Simulation summary

Task: estimate the rev-vdW-DF2 result for an ordered monolayer of the phosphonic acid C11H26NO3P (R-PO(OH)2 → RPO3H* + ½ H2, R = 11-aminoundecyl) on bare Ag(111) (3.97 molecules per nm², 2 per cell) (remark: this kind of calculation missed its lab check).
Answer: monolayer thickness (from the uncoated surface's top atom to the molecules', not counting H) 13.7 Å

Task: estimate the rev-vdW-DF2 result for an ordered monolayer of the carboxylic acid C3H6O2 (R-COOH → RCOO* + H*, R = ethyl, H* on a surface anion) on clean wurtzite ZnO(10-10) (coverage 2.98 molecules nm⁻², 1 per surface cell) (remark: this kind of calculation missed its lab check).
Answer: monolayer thickness (from the uncoated surface's top atom to the molecules', not counting H) 3.6 Å